DFT results

[HSE06 with spin–orbit coupling] antiperovskite BiMg3N, mobile holes (h⁺): S (600 K, doping 1e+18 cm⁻³) = 477 μV K⁻¹, S (600 K, doping 1e+19 cm⁻³) = 283 μV K⁻¹, S (600 K, doping 1e+20 cm⁻³) = 118 μV K⁻¹
[HSE06 with spin–orbit coupling] BiSc(BO3)2 [R-3], electrons: S (600 K, doping 1e+18 cm⁻³) = -747 μV K⁻¹, S (600 K, doping 1e+19 cm⁻³) = -549 μV K⁻¹, S (600 K, doping 1e+20 cm⁻³) = -352 μV K⁻¹, S (600 K, doping 1e+21 cm⁻³) = -166 μV K⁻¹
[r2SCAN with spin–orbit coupling] Y2BaS4 [Pnma, No. 62], mobile holes (h⁺): S (600 K, doping 1e+18 cm⁻³) = 617 μV K⁻¹, S (600 K, doping 1e+19 cm⁻³) = 420 μV K⁻¹, S (600 K, doping 1e+20 cm⁻³) = 231 μV K⁻¹, S (600 K, doping 1e+21 cm⁻³) = 92 μV K⁻¹
[HSE06 with spin–orbit coupling] Sn2Sr5P6 [Pbam, No. 55], electrons as charge carriers: S (600 K, doping 1e+18 cm⁻³) = -437 μV K⁻¹, S (600 K, doping 1e+19 cm⁻³) = -250 μV K⁻¹, S (600 K, doping 1e+20 cm⁻³) = -119 μV K⁻¹
[r2SCAN with spin–orbit coupling] In2BaSe2S2 [Cccm, No. 66], mobile holes (h⁺): S (600 K, doping 1e+18 cm⁻³) = 631 μV K⁻¹, S (600 K, doping 1e+19 cm⁻³) = 434 μV K⁻¹, S (600 K, doping 1e+20 cm⁻³) = 247 μV K⁻¹, S (600 K, doping 1e+21 cm⁻³) = 102 μV K⁻¹
[HSE06 with spin–orbit coupling] orthorhombic barium fluoride, mobile holes (h⁺) (remark: The holes are so heavy that they may hop rather than move in bands, which the calculation assumes): S (600 K, doping 1e+18 cm⁻³) = 854 μV K⁻¹, S (600 K, doping 1e+19 cm⁻³) = 656 μV K⁻¹, S (600 K, doping 1e+20 cm⁻³) = 457 μV K⁻¹, S (600 K, doping 1e+21 cm⁻³) = 262 μV K⁻¹
[r2SCAN with spin–orbit coupling] RbCO2N5 [Cc, No. 9], mobile holes (h⁺) (remark: The holes are so heavy that they may hop rather than move in bands, which the calculation assumes): S (600 K, doping 1e+18 cm⁻³) = 867 μV K⁻¹, S (600 K, doping 1e+19 cm⁻³) = 669 μV K⁻¹, S (600 K, doping 1e+20 cm⁻³) = 470 μV K⁻¹, S (600 K, doping 1e+21 cm⁻³) = 271 μV K⁻¹
[r2SCAN with spin–orbit coupling] aluminate sodalite WAl6Sr4O16 [I-43m, No. 217], mobile holes (h⁺): S (600 K, doping 1e+18 cm⁻³) = 672 μV K⁻¹, S (600 K, doping 1e+19 cm⁻³) = 474 μV K⁻¹, S (600 K, doping 1e+20 cm⁻³) = 279 μV K⁻¹, S (600 K, doping 1e+21 cm⁻³) = 102 μV K⁻¹